Simulation summary

Hf3S5Te, 2D sheet
functional: DFT (PBE)
VBM depth below vacuum: 5.84 eV

CdHgI4, 2D sheet
functional: HSE06 hybrid DFT
VBM depth below vacuum: 6.93 eV

BiSbTe3, 2D sheet
functional: DFT-LDA
VBM depth below vacuum: 5.33 eV

Ga2SeS, 2D sheet
functional: HSE06@PBE
remark: doubtful
VBM depth below vacuum: 6.40 eV

MoSe2, 2D sheet
functional: HSE06 hybrid DFT
VBM depth below vacuum: 5.74 eV

InSe, sheet, -0.8% uniaxial strain in its plane, at right angles to a shortest lattice vector
functional: DFT (PBE)
VBM depth below vacuum: 5.96 eV

Sb2Te3, 2D sheet, +3% biaxial strain in its plane
functional: HSEsol
VBM depth below vacuum: 5.59 eV

SnS2, 2D sheet
functional: DFT (PBE)
VBM depth below vacuum: 6.82 eV

MoS2, 2D sheet
functional: HSE06 hybrid DFT
VBM depth below vacuum: 6.34 eV

SnSSe, 2D sheet
functional: DFT (PBEsol)
VBM depth below vacuum: 6.15 eV

Bi3SbTe6, 2D sheet
functional: DFT (PBEsol)
VBM depth below vacuum: 5.24 eV

Sn2Se3S, 2D sheet
functional: DFT-LDA
VBM depth below vacuum: 6.22 eV

PbI2, 2D sheet
functional: PBE0@PBE
VBM depth below vacuum: 7.14 eV

MgCaCl4, 2D sheet
functional: HSE06 hybrid DFT
VBM depth below vacuum: 9.17 eV

MoTe2, 2D sheet, +0.5% biaxial strain in its plane
functional: DFT-LDA
VBM depth below vacuum: 5.12 eV

NbOBrI, 2D sheet, -0.75% biaxial strain in its plane
functional: PBE0@PBE
VBM depth below vacuum: 6.24 eV

Bi2BrICl4, 2D sheet, +1% biaxial strain in its plane
functional: RPBE
remark: doubtful
VBM depth below vacuum: 7.33 eV

Ge2SSe, 2D sheet
functional: HSE06 hybrid DFT
remark: doubtful: the step to a band edge, which was taken from another method's bands, may not hold here
VBM depth below vacuum: 4.47 eV

Bi2Sb4Se3Te6, 2D sheet, +2% biaxial strain in its plane
functional: r2SCAN meta-GGA
VBM depth below vacuum: 5.40 eV

NiI2, 2D sheet
functional: r2SCAN meta-GGA
VBM depth below vacuum: 5.87 eV

InGaS2, 2D sheet
functional: DFT (PBEsol)
remark: doubtful
VBM depth below vacuum: 6.19 eV

Sb2SeTe2, 2D sheet
functional: HSE06 hybrid DFT
remark: doubtful
VBM depth below vacuum: 5.88 eV

Bi2InSbTe6, 2D sheet
functional: PBE+D4
remark: doubtful
VBM depth below vacuum: 5.10 eV

CdPb5O6, sheet
functional: HSE06@PBE
VBM depth below vacuum: 5.36 eV

CdZnCl4, 2D sheet
functional: rSCAN
VBM depth below vacuum: 8.26 eV

InAl2GaSe6, 2D sheet, +2.4% biaxial strain in its plane
functional: PBE+D3(BJ)
remark: doubtful
VBM depth below vacuum: 5.97 eV

W3S5Se, 2D sheet
functional: DFT (PBE)
remark: doubtful
VBM depth below vacuum: 5.38 eV

GeTe, 2D sheet
functional: DFT (PBE)
VBM depth below vacuum: 4.24 eV

Hf3ZrSe8, 2D sheet
functional: DFT (PBE)
VBM depth below vacuum: 5.58 eV

In2TeSe, 2D sheet
functional: rev-vdW-DF2
remark: doubtful
VBM depth below vacuum: 5.82 eV

AlBAs2, 2D sheet
functional: PBE+D3(BJ)
VBM depth below vacuum: 5.00 eV

Sb2OS2, 2D sheet, +4.8% uniaxial strain in its plane, at right angles to a shortest lattice vector
functional: DFT (PBEsol)
VBM depth below vacuum: 5.41 eV